reaction RuO(tmm)* → RuO* + tmm* on Ru(10-15), tmm: trimethylenemethane by rev-vdW-DF2 (remark: this method puts whole depositions too far uphill) => reaction energy at infinite separation of the adsorbed species -0.06 eV
bare Mo(110) surface, reaction MoCl5 → MoCl4* + Cl* at a full inhibitor layer of p-toluidine (bound by toluidine → C7H8N* + ½ H2; 2.0 per nm²), 1.54 nm² supercell by rev-vdW-DF2//r2SCAN+rVV10 (remark: not checked against measurements; the inhibitors move aside, over an unknown barrier) => E(adsorbed products) − E(separated reactants) -2.34 eV